Computed values

Formula  Symmetry  System  Theory  Remark  Initial-state component of the gallium 2p XPS chemical shift, referenced to the defect-free host [eV]  Screening contribution to the Ga 2p binding-energy shift with respect to the pristine crystal [eV]
zinc-blende GaAs  F-43m  oxygen-silicon pair (O<sub>As</sub>–Si<sub>Ga</sub>), charge 0, atom: Ga with 1 O at 1.97 Å and 3 As at 2.43 to 2.58 Å, 2.0 Å from the defect  r²SCAN ΔSCF  such values missed their lab check, which had only other elements; one k-point can split like atoms by about 0.3 eV  0.18  0.21